Calculations on a (100) thin film of Ta6Ru5Rh (about 12 Å thick ({110} on the underlying tetragonal axes), with Co for the outermost Ru) with HSE yield a computed band gap of 0.0 eV.